Formula  Symmetry  System  Method  Result
Cd1 Cu1 Mg1 Pb1 Te4  P2/m  -  r2SCAN  density of states within about 0.2 eV of the Fermi level 0.457 states/eV per atom
Lu2NiZn  Fm-3m  -  optB88-vdW  density of states within about 0.2 eV of the Fermi level 0.513 states/eV per atom; mean Fermi velocity 5.053 10⁵ m/s
2H-NbS2  P63/mmc  +6.75% shear strain between [1-100] and [0001]  GFN1-xTB (tight binding)  density of states within about 0.2 eV of the Fermi level 1.067 states/eV per atom; energy relative to the unstrained cell -15.29 meV/atom; shear stress -0.927 GPa
Ag1 Cu1 Si1  P-6m2  -  r2SCAN  density of states within about 0.2 eV of the Fermi level 0.283 states/eV per atom; mean Fermi velocity 8.544 10⁵ m/s
B2 Cr1 V1  Amm2  -  LDA  density of states within about 0.2 eV of the Fermi level 0.561 states/eV per atom; mean Fermi velocity 3.462 10⁵ m/s
Au1 Cu5  P-62m  -  MS0  density of states within about 0.2 eV of the Fermi level 0.323 states/eV per atom
As2 Ge2 Nb1 Zr1  P4mm  -  PBEsol  density of states within about 0.2 eV of the Fermi level 0.249 states/eV per atom; shear modulus (Hill average) 90.26 GPa; Young's modulus (Hill average) 222.1 GPa; elastic constant C11 247.7 GPa; elastic constant C12 83.16 GPa; elastic constant C13 70.14 GPa
Li2In  Cmcm  -  r2SCAN  density of states within about 0.2 eV of the Fermi level 0.253 states/eV per atom; Drude plasma energy (mean over directions) 5.423 eV; resistivity times mean free path, ρλ (mean over directions) 15.74 10⁻¹⁶ Ω m²